DFT results

Q: What does ωB97M-V//ωB97X-D3(BJ) give for the gas-phase dissociative electron attachment e⁻ + TaCl4(OMe) → TaCl4 + OCH3⁻ (remark: not checked against measurements)?
A: The 0 K thermochemical limit for the reaction is 2.48 eV.